Calculated properties

formula; system; functional; remark; ¹⁷O quadrupole coupling constant (C_Q) [MHz]; EFG asymmetry parameter η
amorphous InGaZnO4 quenched at 3 K/ps; "O atom (bonded to 2 In, 1 Ga and 1 Zn; 2.55 Å from the defect) at an O vacancy holding two H (charge 0; as two H on metals; the missing O was bonded to 3 In and 1 Zn; nearest metals Zn at 1.9 Å, In at 2.2 Å, In at 2.2 Å, In at 2.3 Å and Ga at 3.1 Å)"; r2SCAN; "such values missed their lab check; a learned potential made the glass"; -2.07; 0.71